First-principles data

formula  symmetry  case  method  remark  result
TaZnAl₂  P4/mmm  neutral Ta vacancy defect, 32-atom cell  DFT-HSE06  -  DOS near E_F (about ±0.4 eV) 0.242 states/eV per atom
Pd₅Al₆  C2/m  -  DFT-r2SCAN  -  DOS near E_F (about ±0.4 eV) 0.298 states/eV per atom
FeNiZn₂  P4mm  Os on the Fe site, 1 in 8  DFT-HSE06  -  DOS near E_F (about ±0.4 eV) 0.277 states/eV per atom; spin polarization P close to the Fermi level -24.71 %; net magnetic moment of the simulation cell (spin only) 26.05 μB; largest on-site spin moment 3.257 μB
half-Heusler DyPdBi  -  -  DFT-PBEsol  doubtful: the cells may be in different spin or electronic states, so their differences needn't come from the stated change  DOS near E_F (about ±0.4 eV) 2.017 states/eV per atom; largest on-site spin moment 4.744 μB
TiNi₃Si₄  Pm  -  vdW-DF2  -  DOS near E_F (about ±0.4 eV) 0.538 states/eV per atom
Mg₂LaPt₂  I4/mmm  Co on the Pt site, 1 in 10  HISS  -  DOS near E_F (about ±0.4 eV) 0.383 states/eV per atom
Ta₃NbV₂C₆  P3m1  neutral C vacancy defect (site 6 of 6), 48-atom cell  MS-PBEl  -  DOS near E_F (about ±0.4 eV) 0.377 states/eV per atom
Sr₈Pd₅Au  I4̄  neutral Sr vacancy defect (next to 3 Pd), 28-atom cell  rev-vdW-DF2  -  DOS near E_F (about ±0.4 eV) 0.438 states/eV per atom
MnCo  Pm3̄m  -  LDA (VWN)  -  DOS near E_F (about ±0.4 eV) 0.987 states/eV per atom; spin polarization P close to the Fermi level 67.69 %; largest on-site spin moment 2.672 μB
LaNi₂Si₂  P4/nmm  neutral La vacancy defect, 30-atom cell  DFT-HSE06  -  DOS near E_F (about ±0.4 eV) 0.425 states/eV per atom
PtPd3Sb  C2/m  neutral Sb vacancy, 30-atom cell  rMS-RPBEl  -  DOS near E_F (about ±0.4 eV) 0.808 states/eV per atom
HfZr₂TaSe₈  P2/m  -  r2SCAN+rVV10  -  DOS near E_F (about ±0.4 eV) 0.300 states/eV per atom